Computed values

crystal; case; functional; remark; result
OH- and H-passivated Si(100)-(2×1) with one of each on every dimer and the OH groups lined up on a single side of the row; "reaction O-[C3H9Si]* + MoCl5 → O-MoCl4* + [C3H9Si]Cl at a full inhibitor layer of (dimethylamino)trimethylsilane (bound by SiMe3(NMe2) + H* → SiC3H9* + C2H7N; 3.4 per nm²), less one molecule per cell,, surface cell area 1.18 nm², p = 10 Pa"; transition-state theory on optB88-vdW//r2SCAN+rVV10; "not checked against measurements; an electron may have moved between the precursor and the surface; an unconfirmed saddle; its electronic state is in doubt; with estimated vibrations"; "lg(r_net / s⁻¹) per site, competing pathways excluded, T = 250 °C -9.3; lg(r_net / s⁻¹) per site, competing pathways excluded, T = 400 °C -7.5; lg(r_net / s⁻¹) per site, competing pathways excluded, T = 550 °C -6.3"
molybdenum (110) surface with an ordered (2×1) oxygen adlayer in three-fold hollows at half-monolayer coverage; "reaction [C4H9S]* + MoCl5 → Cl* + [C4H9S]MoCl4* at a full inhibitor layer of butanethiol (bound by BuSH → C4H9S* + ½ H2; 5.0 per nm²), less one molecule per cell,, surface cell area 1.82 nm², p = 10 Pa"; transition-state theory on rev-vdW-DF2//r2SCAN+rVV10; "not checked against measurements; each molecule is taken to wait as the bound ion; from a constrained structure, not a true saddle; the adsorbed precursor is ionized, so this holds only at about one per cell; the product can fall back, so it assumes a further step that takes 1 s; the reference layer relaxed to a lower form; the top may be a constrained point on the way into the layer; with estimated vibrations"; "lg(r_net / s⁻¹) per site, competing pathways excluded, T = 250 °C -3.7; lg(r_net / s⁻¹) per site, competing pathways excluded, T = 400 °C -5.9; lg(r_net / s⁻¹) per site, competing pathways excluded, T = 550 °C -7.4"
bare W(110) slab; "reaction [C2H6N]* + Hf(MeCp)2Me2 → Me* + [C2H6N]Hf(MeCp)2Me (Hf(MeCp)2Me2 = dimethylbis(methylcyclopentadienyl)hafnium) at a full inhibitor layer of bis(dimethylamino)dimethylsilane (bound by SiMe2(NMe2)2 → SiC4H12N* + C2H6N*; 1.3 per nm²), surface cell area 1.48 nm², p = 10 Pa"; transition-state theory on rev-vdW-DF2//r2SCAN+rVV10; "not checked against measurements; from a constrained structure, not a true saddle; the separated products may be too high; with estimated vibrations"; "lg(r_net / s⁻¹) per site, competing pathways excluded, T = 150 °C -28.4; lg(r_net / s⁻¹) per site, competing pathways excluded, T = 250 °C -23.6; lg(r_net / s⁻¹) per site, competing pathways excluded, T = 350 °C -20.3"
bare Cu(111) slab; "reaction Ru(tmm)(CO)3 → Ru(CO)3* + tmm* (Ru(tmm)(CO)3 = tricarbonyl(trimethylenemethane)ruthenium) at a full inhibitor layer of 1,3-diisopropylimidazol-2-ylidene (bound by IiPr → IiPr*; 1.3 per nm²), surface cell area 1.48 nm², p = 10 Pa"; transition-state theory on optB88-vdW//r2SCAN+rVV10; "not checked against measurements; from a constrained structure, not a true saddle; the top may be a constrained point on the way into the layer; with estimated vibrations"; "lg(r_net / s⁻¹) per site, competing pathways excluded, T = 150 °C -12.9; lg(r_net / s⁻¹) per site, competing pathways excluded, T = 250 °C -11.7; lg(r_net / s⁻¹) per site, competing pathways excluded, T = 350 °C -11.8"
bare Pt(111) slab; "reaction C4H7O* + H2O → butanal + OH* at a full inhibitor layer of butanal (bound by butanal → C4H7O* + ½ H2; 5.4 per nm²), surface cell area 1.67 nm², p = 10 Pa"; transition-state theory on rev-vdW-DF2//r2SCAN+rVV10; "r2SCAN+rVV10 missed its lab check on layers' densities and losses; other bonds change too; the loss may only thin the layer"; "lg(r_net / s⁻¹) per site, competing pathways excluded, T = 150 °C -17.0; lg(r_net / s⁻¹) per site, competing pathways excluded, T = 250 °C -13.6; lg(r_net / s⁻¹) per site, competing pathways excluded, T = 350 °C -11.3; lg(r_net / s⁻¹) per site, competing pathways excluded, T = 450 °C -9.6"
hydroxylated α-cristobalite SiO2(101) (4.9 single silanols/nm²); reaction O-H* + Mo(PhEt)2 → O-Mo(PhEt)(PhEt·H)* (Mo(PhEt)2 = bis(ethylbenzene)molybdenum), surface cell area 1.63 nm², p = 10 Pa; transition-state theory on r2SCAN+rVV10; "this method missed its lab check on sticking probabilities; a lower path may exist; the product can fall back, so it assumes a further step that takes 1 s"; "lg(r_net / s⁻¹) per site, competing pathways excluded, T = 150 °C -8.8; lg(r_net / s⁻¹) per site, competing pathways excluded, T = 250 °C -10.1; lg(r_net / s⁻¹) per site, competing pathways excluded, T = 350 °C -11.0; lg(r_net / s⁻¹) per site, competing pathways excluded, T = 450 °C -11.6"
amorphous Si2N2O with surface coverages of 1.7 nm⁻² for NH2, 3.4 nm⁻² for OH and 3.4 nm⁻² for NH; reaction O-H* + Hf(OtBu)4 → O-Hf(OtBu)3* + tBuOH (Hf(OtBu)4 = tetrakis(tert-butoxo)hafnium), surface cell area 1.18 nm², p = 10 Pa; transition-state theory on ωB97M-V//r2SCAN+rVV10; "r2SCAN+rVV10 missed its lab check on sticking probabilities; a lower, reacted state exists; crowded by its periodic images; its edge-sharing tetrahedra may be unusually reactive; one patch of a glass that a learned potential made; the slab has a lower form"; "lg(r_net / s⁻¹) per site, competing pathways excluded, T = 150 °C 4.1; lg(r_net / s⁻¹) per site, competing pathways excluded, T = 250 °C 3.9; lg(r_net / s⁻¹) per site, competing pathways excluded, T = 350 °C 2.7; lg(r_net / s⁻¹) per site, competing pathways excluded, T = 450 °C 1.5"
non-crystalline RuO2 skin on Ru(0001) carrying 3.8 OH groups per nm² (native oxide of ruthenium, modelled); "reaction [C4H9S]* + HfCl4 → Cl* + [C4H9S]HfCl3 at a full inhibitor layer of butanethiol (bound by BuSH + OH* → C4H9S* + H2O; 3.8 per nm²), surface cell area 1.57 nm², p = 10 Pa"; transition-state theory on r2SCAN+rVV10; "not checked against measurements; from a constrained structure, not a true saddle; its electronic state is in doubt; one patch of a glass that a learned potential made; the separated products may be too high; with estimated vibrations"; "lg(r_net / s⁻¹) per site, competing pathways excluded, T = 150 °C -11.2; lg(r_net / s⁻¹) per site, competing pathways excluded, T = 250 °C -6.8; lg(r_net / s⁻¹) per site, competing pathways excluded, T = 350 °C -4.7"
amorphous HfO2 with 6.7 OH per nm²; "reaction [C6H6N]* + HfCpCl3 → Cl* + [C6H6N]Hf(C5H5)Cl2 (HfCpCl3 = trichloro(cyclopentadienyl)hafnium) at a full inhibitor layer of aniline (bound by aniline + OH* → C6H6N* + H2O; 4.2 per nm²), less one molecule per cell,, 1.19 nm² cell, gas at 10 Pa"; transition-state theory on r2SCAN+rVV10; "not checked against measurements; from a constrained structure, not a true saddle; one patch of a glass that a learned potential made; with estimated vibrations"; "lg(r_net / s⁻¹) per site, competing pathways excluded, T = 150 °C -3.5; lg(r_net / s⁻¹) per site, competing pathways excluded, T = 250 °C -3.2; lg(r_net / s⁻¹) per site, competing pathways excluded, T = 350 °C -3.0"
bare Ru(0001) slab; "reaction C6H5S* + H2O → PhSH + OH* at a full inhibitor layer of benzenethiol (bound by PhSH → C6H5S* + ½ H2; 1.9 per nm²), surface cell area 1.57 nm², p = 10 Pa"; transition-state theory on optB88-vdW//r2SCAN+rVV10; "r2SCAN+rVV10 missed its lab check on layers' densities and losses; the loss may only thin the layer"; "lg(r_net / s⁻¹) per site, competing pathways excluded, T = 150 °C -29.7; lg(r_net / s⁻¹) per site, competing pathways excluded, T = 250 °C -22.6; lg(r_net / s⁻¹) per site, competing pathways excluded, T = 350 °C -17.7; lg(r_net / s⁻¹) per site, competing pathways excluded, T = 450 °C -14.2"
OH-covered wurtzite CoO(0001) (5.7 bridging OH/nm²) as a model for the native oxide on Co; "reaction Ru(tmm)(CO)3 → C7H5O3Ru* + H* (by C-H scission, and then H2O leaves to the gas; Ru(tmm)(CO)3 = tricarbonyl(trimethylenemethane)ruthenium) at a full inhibitor layer of aniline (bound by aniline + OH* → C6H6N* + H2O; 3.6 per nm²), surface cell area 1.40 nm², p = 10 Pa"; transition-state theory on HSE06-D3(BJ)//r2SCAN+rVV10; "not checked against measurements; an upper limit; assumes that the by-product leaves freely; from a constrained structure, not a true saddle; other bonds change too; the final products' energy is unknown; the product isn't quite the equation's; with estimated vibrations"; "lg(r_net / s⁻¹) per site, competing pathways excluded, T = 150 °C -17.6; lg(r_net / s⁻¹) per site, competing pathways excluded, T = 250 °C -14.4; lg(r_net / s⁻¹) per site, competing pathways excluded, T = 350 °C -12.2"
clean (100)-oriented TiN surface; "reaction C8H18O3P* + H2 → OctPO3H2 + H* at a full inhibitor layer of octylphosphonic acid (bound by OctPO3H2 → PC8H18O3* + ½ H2; 5.0 per nm²), surface cell area 1.78 nm², p = 10 Pa"; transition-state theory on optB88-vdW//r2SCAN+rVV10; "r2SCAN+rVV10 missed its lab check on layers' densities and losses; the saddle may be that of another motion"; "lg(r_net / s⁻¹) per site, competing pathways excluded, T = 150 °C -45.2; lg(r_net / s⁻¹) per site, competing pathways excluded, T = 250 °C -34.1; lg(r_net / s⁻¹) per site, competing pathways excluded, T = 350 °C -26.6; lg(r_net / s⁻¹) per site, competing pathways excluded, T = 450 °C -21.2"
Ge(100)-(2×1):H with one H per dimer atom; reaction Ge-H* + B2H6 → Ge-B2H5* + H2, surface cell area 1.28 nm², p = 10 Pa; transition-state theory on optB88-vdW//r2SCAN+rVV10; "r2SCAN+rVV10 missed its lab check on sticking probabilities; a higher saddle may lie on the way; other bonds change too; the saddle may be that of another motion"; "lg(r_net / s⁻¹) per site, competing pathways excluded, T = 150 °C -11.3; lg(r_net / s⁻¹) per site, competing pathways excluded, T = 250 °C -8.8; lg(r_net / s⁻¹) per site, competing pathways excluded, T = 350 °C -7.1; lg(r_net / s⁻¹) per site, competing pathways excluded, T = 450 °C -5.8"
Al2O3 (amorphous, bare surface); reaction SiMe3(NMe2) → SiC4H12N* + CH3* (SiMe3(NMe2) = (dimethylamino)trimethylsilane), surface cell area 1.11 nm², p = 10 Pa; transition-state theory on rev-vdW-DF2//r2SCAN+rVV10; "this method missed its lab check on sticking probabilities; one patch of a glass that a learned potential made; the product can fall back, so it assumes a further step that takes 1 s"; "lg(r_net / s⁻¹) per site, competing pathways excluded, T = 150 °C -0.1; lg(r_net / s⁻¹) per site, competing pathways excluded, T = 250 °C 2.1; lg(r_net / s⁻¹) per site, competing pathways excluded, T = 350 °C 1.6; lg(r_net / s⁻¹) per site, competing pathways excluded, T = 450 °C -0.6"
β-Si3N4(0001) with 6.0 OH and 6.0 NH per nm², carrying the product of O-H* + Ru(cymene)(chd) → O-Ru(cymene)(chd·H)*; reaction Ru(cymene)(chd·H)* + H2 → RuH(cymene)* + chd·H2, surface cell area 1.50 nm², p = 10 Pa; transition-state theory on HSE06-D3(BJ)//r2SCAN+rVV10; "not checked against measurements; a lower path may exist; the saddle may be that of another motion; the slab has a lower form"; "lg(r_net / s⁻¹) per site, competing pathways excluded, T = 150 °C -1.0; lg(r_net / s⁻¹) per site, competing pathways excluded, T = 250 °C 0.2; lg(r_net / s⁻¹) per site, competing pathways excluded, T = 350 °C 1.0; lg(r_net / s⁻¹) per site, competing pathways excluded, T = 450 °C 1.5"
hydroxylated monoclinic ZrO2(-111), with 4.5 bridging OH per nm², carrying the product of O-H* + MoO2(acac)2 → O-MoO2(acac)* + Hacac; reaction MoO2(acac)* + H2 → MoHO(OH)(acac)*, 1.33 nm² cell, gas at 10 Pa; transition-state theory on r2SCAN+rVV10; "not checked against measurements; the product can fall back, so it assumes a further step that takes 1 s; with estimated vibrations"; "lg(r_net / s⁻¹) per site, competing pathways excluded, T = 150 °C -17.3; lg(r_net / s⁻¹) per site, competing pathways excluded, T = 250 °C -16.2; lg(r_net / s⁻¹) per site, competing pathways excluded, T = 350 °C -15.4; lg(r_net / s⁻¹) per site, competing pathways excluded, T = 450 °C -14.9"